Computed values

According to HSE, a thin film exposing the (010) face of CuInS2 (slab thickness of about 8 Å, indexed in the ordered cell, S atoms nearest the surface replaced with Te) has a theoretical Eg (direct) of 1.947 eV.
According to BEEF-vdW, Mo substituting for Fe (site 2 of 5) in Fe5Ni3 (R3m) (20% Mo) has a mean density of states in a window of roughly ±0.4 eV centred on EF of 1.147 states/eV per atom, a spin polarization near the Fermi level of -49.25 %, a total spin moment ms of the cell of 11.79 μ_B and a maximum local spin moment of 2.661 μ_B.
According to r²SCAN, a neutral Ni vacancy (4-fold site) in ScNi6P4 (#187) (33 atoms per supercell) has an average displacement of first-nearest-neighbor atoms away from the defect site of -0.041 angstrom and a maximum atomic displacement in the host lattice of 0.106 angstrom.
At the HSE level, a thin film exposing the (001) face of CsNaZnS2 (≈8-Å-thick layer, indices in the ordered crystal's lattice basis) shows a theoretical band gap of 3.1 eV.